amorphous SiO2 with 4.1 Si-CH3 per nm², C atom (in a molecule with no bond to the surface; bonded to H, 2 C and Hf; one of 5 alike) of intact adsorbed HfCp(NMe2)3, coverage 0.69 per nm² by PBEsol ΔSCF on r2SCAN+rVV10 geometries (remark: its lab check passed, but had no case like this; one small patch, and a learned potential made the glass) → C 1s binding energy (referenced to the vacuum level of the adsorbate-free surface, calibrated to one measured line) 289.18 eV